DFT results

Q: What does GGA-PBEsol give for the band of the Al-O stretch of O bonded to Al and two Zn (mixed with the skeletal bend at Zn bonded to four O; one mode per cell) at the reacting site before the step O-AlCl2* + H2O → O-AlCl(OH)* + HCl (earlier: AlCl3 monomer binds at O-H and loses Cl as HCl) on a-InGaZnO4 surface at a coverage of 6.9 OH/nm² (in-plane cell area of 1.2 nm²) (remark: not checked against measurements; one small patch, and a learned potential made the glass)?
A: The infrared intensity per cell for polarization perpendicular to the surface is 58 km/mol.

Q: What does r²SCAN+rVV10//rev-vdW-DF2 give for the decomposition of SiCl2* to SiCl* + Cl* over silicon-terminated Mo3Si(110) with preadsorbed carbon (8.9 atoms/nm²) (in-plane cell area 1.35 nm²) (remark: the same calculation in rev-vdW-DF2 missed its lab check on clean surfaces' barriers; the surface itself rearranges; the layer rearranges into a higher form than its reference, and a lower one may exist; the saddle has no imaginary mode on a rigid slab; may include a further rebuilding of the surface)?
A: The ETS − E(separately adsorbed products) is 0.79 eV.

Q: What does r²SCAN give for Zn at the Σ7 (0001) twist boundary in hexagonal close-packed Ru (solute concentration at the boundary of 1 atom/1.33 nm²) (remark: this method missed its lab check)?
A: The min E_seg vs. substitutional solute in bulk Ru (E_seg < 0: segregation favored) is -0.67 eV.

Q: What does r²SCAN give for an O–Si defect pair (OP–SiIn) in zinc-blende InP in F-43m (in the q = 0 charge state)?
A: The Bader atomic charge at a single P site (distance to defect centre: 4.8 Å) is -0.82 e, the mean Bader charge on 2 P atoms at 5.3 Å from the defect centre is -0.83 e, the Bader atomic charge at a single In site (distance to defect centre: 5.3 Å) is 0.83 e and the Bader atomic charge at a single In site (distance to defect centre: 6.2 Å) is 0.81 e.